DFT results

Na3 S4 Ta1 (I-42m), calcium on the sodium site (site 1 of 2), on 1 of 15 sublattice sites / r²SCAN / lattice constant a 6.155 Å / lattice constant c 11.85 Å / mean distance from the doped site to its 4 nearest neighbours 2.749 Å / change in volume per atom -0.146 %
tetragonal SrHfO<sub>3</sub> / WC (remark: doubtful: it includes the strain energy of another functional's geometry) / formation energy -3.5 eV/atom [experiment: SrHfO3 (monoclinic): formation enthalpy -1827 kJ/mol]
As2 Fe1 P2 Ru3 Y2 (C2) / PBEsol+DMFT / largest lasting moment of a d shell in the paramagnet 0.280 μB / largest instantaneous moment of a d shell 1.698 μB / mass enhancement of the quasiparticles 1.155
TiNbGe (P4/nmm) / HSE06 (remark: doubtful: it includes the strain energy of another functional's geometry) / formation energy -0.6 eV/atom
Ag1 Cu1 Ge2 La1 (I-4m2), neutral lanthanum self-interstitial, vs. pure elements, 25 atoms/cell / BEEF-vdW (remark: doubtful: it includes the strain energy of another functional's geometry) / formation energy 4.5 eV
Al1 Ti3 (P6<sub>3</sub>/mmc), gold on the titanium site, on 1 of 18 sublattice sites / PBEsol / substitution energy -0.2 eV
Ni1 Rh3 Ru4(11-20) surface (P-6m2), slab thickness = 4.0 Å / HSE06 / magnetic moment 0.8 μB/atom
N2 Si1 (Pa-3), silver on the silicon site, on 1 of 16 sublattice sites / SOGGA / net spin moment of the cell 0.999 μB / largest spin moment on one atom 0.294 μB
Cr2 Rh1 (Fd-3m), cobalt on the rhodium site, on 1 of 8 sublattice sites / HSE06 (remark: doubtful: the cells may differ in a second way, such as a distortion that only some of them made, so their differences needn't come from the stated change) / density of states within about 0.4 eV of the Fermi level 0.397 states/eV per atom
Pd1 Pt3 V2 (Cmmm) / MACE-MPA-0 (machine-learned potential) / shear modulus (Hill average) 106.2 GPa / Young's modulus (Hill average) 275.3 GPa / Poisson's ratio (Hill average) 0.296 / longitudinal speed of sound in a polycrystal 4.952 km/s / transverse speed of sound in a polycrystal 2.668 km/s / elastic Debye temperature 361.9 K
PbS2 (Pnnm), (001) surface, 10.9 Å film / HISS / theoretical band gap 1.1 eV
Au2 Cu1 Ni3 Sn6(11-20) surface (P-31m), slab thickness = 3.5 Å / HSE06 / theoretical band gap 0.0 eV
Al5 Sb3 Se3 (Pmm2) / PBEsol / hole mass (harmonic mean over directions) 0.261 m_e
Cd2 O6 Sn3 Zn1 (Cm), neutral antisite cadmium on the tin sublattice (site 3 of 3), vs. pure elements, 24 atoms/cell / rVV10 (remark: doubtful: it relaxed to a cell whose proportions differ from the given one's by over 8%) / formation energy 1.9 eV
Sb1 Se1 Zr1 (C2/m), germanium on the antimony site, on 1 of 10 sublattice sites / r²SCAN+SOC (remark: doubtful: it includes the strain energy of another functional's geometry) / substitution energy 0.4 eV
Sc1 Te1 (P6<sub>3</sub>/mmc), nitrogen on the tellurium site (site 2 of 2), on 1 of 16 sublattice sites / rev-vdW-DF2 / density of states within about 0.4 eV of the Fermi level 0.689 states/eV per atom